First-principles data

Compound; Symmetry; System; Method; Remark; Result; experiment
CuFeO8S2; C2/m, No. 12; -; DFT-PBEsol; -; "density 3.747 g/cm³; mean distance to the nearest neighbour 1.561 Å; lattice constant a 7.942 Å; lattice constant b 5.219 Å; lattice constant c 6.674 Å; β of the conventional cell 93.77 °"; -
ClCs2F; R-3m, No. 166; +2.4% biaxial strain in the (0001) plane, other dimensions held; HSE06@PBE; -; calculated band gap 6.23 eV; -
C4PbSi3; Cm, No. 8; -; HSE06@PBE; -; calculated smallest direct gap 2.505 eV; -
Cd2SeTe; R-3m, No. 166; -; PBEsol+D3; doubtful: it includes the strain energy of another functional's geometry; energy of formation -0.35 eV/atom; -
C3GeSn4; P-43m, No. 215; -; DFT (LDA); -; volume 18.2 Å³/atom; -
rutile-type O2Ru; -; -; DFT-PBE; -; energy of formation -1.06 eV/atom; formation enthalpy = -305 kJ/mol (tetragonal, 298 K)
BiS3Sb; -; 2D slab, +1.6% biaxial strain in its plane; HSE06@PBE; -; calculated smallest direct gap 1.739 eV; -
Se2Te2VW; P-6m2, No. 187; spins ferromagnetic; LDA+U; -; volume 21.5 Å³/atom; -